When Li2Hf2IrPtAlSn [R3m] is calculated with r²SCAN with spin-orbit coupling, the VBM spin splitting (r2SCAN) is 78 meV, the linear spin-splitting coefficient at the valence band maximum (r2SCAN) is 0.30 eV Å, the Rashba contribution to the spin texture at the valence band edge (r2SCAN) is 8 %, the fraction of the valence-band-edge spin texture along a single axis (r2SCAN) is 77 % and the r2SCAN overall share of valence-band-edge spins along a single axis is 47 %. When Cs3Au3Bi2 [R-3m, rhombohedral] is calculated with r²SCAN with spin-orbit coupling, the VBM spin splitting (r2SCAN) is 0.000 meV, the linear spin-splitting coefficient at the valence band maximum (r2SCAN) is 0.00 eV Å, the Rashba contribution to the spin texture at the valence band edge (r2SCAN) is 0.00 %, the CBM spin splitting (r2SCAN) is 0.000 meV and the linear spin-splitting coefficient at the conduction band minimum (r2SCAN) is 0.00 eV Å. When LiTl2CuSiTe4 [Ima2, orthorhombic] is calculated with r²SCAN with spin-orbit coupling, the VBM spin splitting (r2SCAN) is 3 meV, the CBM spin splitting (r2SCAN) is 0.000 meV, the linear spin-splitting coefficient at the conduction band minimum (r2SCAN) is 0.13 eV Å, the relative weight of the Rashba component in the r2SCAN conduction-band-edge spin texture is 100 % and the proportion of conduction band edge spin polarization along one axis, r2SCAN meta-GGA is 50 %. When W2O5I2 [C2/c] is calculated with r²SCAN with spin-orbit coupling, the VBM spin splitting (r2SCAN) is 0.000 meV, the linear spin-splitting coefficient at the valence band maximum (r2SCAN) is 0.00 eV Å, the Rashba contribution to the spin texture at the valence band edge (r2SCAN) is 0.00 %, the CBM spin splitting (r2SCAN) is 0.000 meV and the linear spin-splitting coefficient at the conduction band minimum (r2SCAN) is 0.00 eV Å.